a-InGaZnO4 (low density, 5.24 g/cc), O atom (bonded to 2 In and 2 Zn at 1.90 to 2.17 Å), defect-free, quenched sample 6
functional: HSE06 on r2SCAN geometries
remark: such values missed their lab check; a learned potential made the glass
¹⁷O quadrupole coupling constant (C_Q): 2.12 MHz